Compound  System  Theory  Remark  Rising-edge energy at 0.25 Mb in the O K-edge absorption spectrum [eV]  E_centroid (O K-edge XAS, 528–548 eV) [eV]  O K-edge XANES peak energy (peak 1 of 4) [eV]  Photon energy of O K-edge absorption peak 2 of 4 [eV]  Energy of the 3rd of 4 absorption maxima at the oxygen K edge [eV]  4th peak energy in O K-XANES (of 4 peaks) [eV]
amorphous InGaZnO4 of low density (4.75 g/cm³)  O atom (neighbours Ga at 1.82 Å (which has 4 O), In at 2.19 Å (5 O), In at 2.22 Å (5 O)), defect-free, quenched sample 4, 1 eV broadening, energy scale calibrated to ZnO's measured peak  LAK with a full core hole on r²SCAN geometries  such values missed their lab check; a learned potential made the glass  531.54  538.23  532.7  535.6  542.7  546.0